SevenNet-l3i5 (machine-learned potential) predicts that BaIn₄O₇ (space group Pmmn) (remark: without LO-TO splitting) has a highest optical phonon frequency at Γ of 566 cm⁻¹. PET-OMat-S (machine-learned potential) gives Mn3ZnSeTe3 (space group P3m1) (remark: without LO-TO splitting) a highest optical phonon frequency at Γ of 215 cm⁻¹. DFT-PBEsol predicts that BaSrPCl (space group R3m) (remark: without LO-TO splitting) has a highest optical phonon frequency at Γ of 234 cm⁻¹. PET-MAD-S 1.6 (machine-learned potential) gives ScTiRuIn (space group P4mm) (remark: without LO-TO splitting) a highest optical phonon frequency at Γ of 291 cm⁻¹. r2SCAN+D3(BJ) predicts that C₆H₄BCl₃N₂Se (space group C2/m) (at 3 gigapascals) (remark: without LO-TO splitting) has a highest optical phonon frequency at Γ of 3275 cm⁻¹. SevenNet-0 (machine-learned potential) gives Mg₂ZrMnN₄ (space group P2/m) (remark: without LO-TO splitting) a highest optical phonon frequency at Γ of 626 cm⁻¹. DFT-PBEsol predicts that Y₅NiS₄ (space group I4/m) (remark: without LO-TO splitting) has a highest optical phonon frequency at Γ of 287 cm⁻¹. PET-MAD-S 1.6 (machine-learned potential) predicts that La₄AuAg₂In (space group R-3m) (remark: without LO-TO splitting) has a highest optical phonon frequency at Γ of 111 cm⁻¹. HSE06+D3(BJ) predicts that C₁₀H₄Br₄N₂ (space group Cc) (at 4 gigapascals) (remark: without LO-TO splitting) has a highest optical phonon frequency at Γ of 3275 cm⁻¹. rev-vdW-DF2 predicts that TlAuSe (space group P4/nmm) (remark: without LO-TO splitting) has a highest optical phonon frequency at Γ of 134 cm⁻¹. Stillinger-Weber (force field) predicts that CdHg₄S₂Se₃ (space group Imm2) (remark: without LO-TO splitting) has a highest optical phonon frequency at Γ of 341 cm⁻¹. DFT-PBEsol gives Mg₂Cd₃AuCu₂ (space group C222) (remark: without LO-TO splitting) a highest optical phonon frequency at Γ of 274 cm⁻¹. DFT-PBEsol gives Cu₂AlBSe₄ (space group I-4) (remark: without LO-TO splitting) a highest optical phonon frequency at Γ of 549 cm⁻¹. PET-OMat-S (machine-learned potential) predicts that Pd₄AgCuAl₂ (space group R-3m) (remark: without LO-TO splitting) has a highest optical phonon frequency at Γ of 243 cm⁻¹. DFT-r2SCAN predicts that VFeCoRh (space group Pmmm) (remark: doubtful; without LO-TO splitting) has a highest optical phonon frequency at Γ of 273 cm⁻¹. MACE-MPA-0 (machine-learned potential) predicts that Ag₄Pt (space group R-3m) (remark: without LO-TO splitting) has a highest optical phonon frequency at Γ of 149 cm⁻¹. SevenNet-l3i5 (machine-learned potential) gives EuCo₂Sb₂ (space group I4/mmm) (remark: without LO-TO splitting) a highest optical phonon frequency at Γ of 191 cm⁻¹. MACE-MPA-0 (machine-learned potential) gives Hf4Fe3Pt (space group P4/mmm) (remark: without LO-TO splitting) a highest optical phonon frequency at Γ of 212 cm⁻¹. rVV10 predicts that C5FeS5 (space group C2/c) (at 6 GPa) (remark: without LO-TO splitting) has a highest optical phonon frequency at Γ of 1383 cm⁻¹. PET-OMat-S (machine-learned potential) gives TiCoIrPt (space group P4222) (remark: without LO-TO splitting) a highest optical phonon frequency at Γ of 389 cm⁻¹. PET-MAD-S 1.6 (machine-learned potential) gives Ba2SeH2 (space group I4/mmm) (remark: without LO-TO splitting) a highest optical phonon frequency at Γ of 858 cm⁻¹. DFT-PBEsol predicts that YTa7O19 (space group P-6c2) (+1% biaxial strain in the (0001) plane) (remark: without LO-TO splitting) has a highest optical phonon frequency at Γ of 972 cm⁻¹. rVV10 predicts that C₆H₁₆Al₂Cl₄N₂ (space group P-1) (at 1 gigapascals) (remark: without LO-TO splitting) has a highest optical phonon frequency at Γ of 3057 cm⁻¹. DFT (LDA) gives AgCu₄Sn (space group F-43m) (remark: without LO-TO splitting) a highest optical phonon frequency at Γ of 344 cm⁻¹.